α-molybdenum trioxide in Pnma, orthorhombic by r²SCAN+rVV10 → density ρ 4.83 g/cm3, energy above the convex hull of competing phases 24 meV atom⁻¹, crystal binding energy relative to isolated atoms 5.71 eV/atom [experimental value: density = 4.72 g/cm³ (molybdite, calculated from X-ray cell), cohesive energy = 5.5367 eV per atom (rhombic, 0 K)]
IrTcCl<sub>6</sub> in P-31m, trigonal by r²SCAN+rVV10 → maximum on-site magnetic moment 1.35 μB, J<sub>s</sub> 0.00 T, energy change from FM to the most stable non-FM ordering -37 meV per magnetic atom
KBaNb2Se6 in Cm by LDA → net magnetic moment μ 0.00 μB per atom
Rb<sub>2</sub>NiCoCl<sub>6</sub> in P4/mmm, tetragonal by r²SCAN+U+rVV10 → density ρ 3.61 g/cm3, energy above the convex hull of competing phases 29 meV atom⁻¹